Calculations on NiPtPdAu in Cm, no. 8 with PBEsol (remark: doubtful: the average over energy may be far from the value at the Fermi level itself, and can even change the other way) yield a DOS within ~0.4 eV of E_F of 1.321 states/eV per atom and a spin polarisation of the electronic states near the Fermi level of -45.26 %.
Calculations on SnSi4C3Ge2 in Cm, no. 8 with r2SCAN+D3(BJ) yield a DOS within ~0.4 eV of E_F of 0.112 states/eV per atom.
Calculations on a neutral vacancy on the S sublattice (V_S) (next to 3 Ti) in TiMoS4 in P-6m2, no. 187 (simulation box of 24 atoms) with r2SCAN+D3(BJ) (remark: doubtful) yield a DOS within ~0.4 eV of E_F of 0.198 states/eV per atom.
Calculations on Ni2Ge (dinickel germanide) in P6_3/mmc, no. 194 with PBE yield a DOS within ~0.4 eV of E_F of 0.581 states/eV per atom.
Calculations on SnGe5Si2 in P3m1 with PBE+D3(BJ) yield a DOS within ~0.4 eV of E_F of 0.091 states/eV per atom.
With PBEsol, we obtain for Au3In2Ga4 in P-3m1, no. 164 a DOS within ~0.4 eV of E_F of 0.317 states/eV per atom.
Calculations on As substituting for S in spinel CuTi2S4 in Fd-3m (12.5% As) with PBEsol (remark: doubtful) yield a DOS within ~0.4 eV of E_F of 0.389 states/eV per atom.
With PBE, we obtain for gray antimony (Sb) a DOS within ~0.4 eV of E_F of 0.234 states/eV per atom.
Calculations on a N dopant on a C site (N_C) (next to 3 Nb and 3 Ta) in HfTa2Nb2C5 in Cm, no. 8 (1 of 15 replaced) with PBE yield a DOS within ~0.4 eV of E_F of 0.310 states/eV per atom.
Calculations on a Ta dopant on a Ti site (Ta_Ti) in inverse perovskite Ti3InC (Ta doping level: 4.17%) with PBEsol yield a DOS within ~0.4 eV of E_F of 0.715 states/eV per atom.
With PBEsol, we obtain for a W dopant on a Ti site (W_Ti) in fluorite-type titanium dihydride (1 of 16 replaced) a DOS within ~0.4 eV of E_F of 0.443 states/eV per atom.
Calculations on a Bi dopant on a Si site (Bi_Si) (site 4 of 4) in Ti3PdSi4 in Pm, no. 6 (Bi doping level: 12.5%) with r²SCAN yield a DOS within ~0.4 eV of E_F of 0.548 states/eV per atom.